crystal  space group  case  functional  calculated band gap [eV]
monoclinic Ba₅SSeTe₃  Cm  +3.6% shear deformation between [001] and [010]  HSE06  2.32